Task: estimate the DFT-r2SCAN result for BaHI (barium hydride iodide) (P4/nmm, No. 129).
Answer: density 5.02 g/cm³, energy above competing phases -45 meV/atom and cohesive energy 3.32 eV/atom
As measured, BaHI (P4/nmm) has a density of 4.8 g/cm³ (PbClF type, 298 K).

Q: What does r²SCAN+rVV10 give for ScCl2F (Immm)?
A: The net magnetic moment is 0.0 μB/atom.

Task: estimate the DFT-r2SCAN result for YZnSi (P$\bar{6}$m2, No. 187).
Answer: density 5.15 g/cm³, energy above competing phases -44 meV/atom, cohesive energy 4.14 eV/atom and states at Fermi level 0.39 per eV per atom

Task: estimate the DFT-PBEsol result for Nb$_8$Pd (Fmmm, No. 69).
Answer: volume 17 Å³/atom

Q: What does DFT-r2SCAN give for FeCr2Se4 (C2/m)?
A: The hole mass in the lightest direction is 1.15 mₑ, the hole mass in the heaviest direction is 2.00 mₑ, the density-of-states mass of the holes is 3.59 mₑ, the holes' distance to the next band at their edge is 0.31 eV, the holes' least distance to the next band, among the states near their edge is 0.03 eV and the distance from the holes' edge to the other spin's is 0.00 eV.

Q: What does DFT-r2SCAN give for ScAl$_3$O$_3$N$_2$ (R3m, No. 160)?
A: The volume is 10 Å³/atom.

Q: What does DFT-r2SCAN give for ErSc$_3$O$_6$ (Ibca, No. 73)?
A: The formation energy is -3.9 eV/atom.

Q: What does DFT-PBE give for FeNiP4 (P21)?
A: The volume is 13 Å³/atom.

Q: What does DFT-r2SCAN give for MoO2 (Pbcn)?
A: The width of the hyperbolic range of photon energy is 0.20 eV, the chroma C* is 5, the lightness L* is 63, the redness a* is -3, the yellowness b* is -4 and the least plasma energy over polarisations is 1.52 eV.

Q: What does a calculation of effective masses (r²SCAN on HSE06's structure, without spin-orbit coupling) give for Li$_2$CaO$_2$ (P$\bar{3}$m1, No. 164)?
A: The hole mass in the lightest direction is 1.59 mₑ, the hole mass in the heaviest direction is 2.88 mₑ, the holes' distance to the next band at their edge is 0.00 eV, the electrons' least distance to the next band, among the states near their edge is 2.60 eV and the holes' least distance to the next band, among the states near their edge is 0.00 eV.

Q: What does an optimally tuned hybrid with spin-orbit coupling give for ZnGeN$_2$ (zinc germanium nitride) (Pmc2$_1$, No. 26)?
A: The calculated band gap is 3.0 eV.
In experiments on ZnGeN2 (orthorhombic, Pna21), the band gap is 3.3 eV (direct).

Q: What does DFT-HSE06 give for Li$_4$BN$_2$(N$_3$) (C2/m, No. 12)?
A: The calculated band gap is 3.6 eV.

Q: What does DFT-PBEsol give for Sc$_4$Zr$_4$Pt$_7$Cu (P$\bar{4}$3m, No. 215) (wavelength: 633, thickness: 10)?
A: The least plasma energy over polarisations is 5.34 eV, the ratio of the second-greatest to the greatest of the three principal plasma energies is 1, the reflectance at 633 nm is 62 %, the plasmonic quality −ε1/ε2 at 633 nm is 0.77, the lightness L* is 77 and the redness a* is -1.

Task: estimate the DFT-r2SCAN result for Lu$_3$MnPd$_8$Sn$_4$ (Pm$\bar{3}$m, No. 221).
Answer: volume 18 Å³/atom

Task: estimate the DFT-HSE06 result for PtS$_2$Cl$_6$ (P$\bar{1}$, No. 2).
Answer: calculated band gap 3.1 eV

Task: estimate the DFT-r2SCAN result for Li$_2$Zn$_3$Mo$_4$N$_8$ (P$\bar{3}$m1, No. 164).
Answer: volume 10 Å³/atom